DFT results

- Li2Ca4Si4O13 [P-1, triclinic]: r2SCAN D_calc 2.90 g/cc, E_compound − E_competing phases 4 meV/atom, cohesive energy (E_coh) 6.06 eV atom⁻¹
- MnPd4 [I4/m]: r2SCAN maximum on-site magnetic moment 4.22 Bohr magnetons, magnetization 0.00 T, magnitude of the spin polarisation P at the Fermi energy 0.00 %, energy by which FM order is favored over the best competing order -38 meV per magnetic atom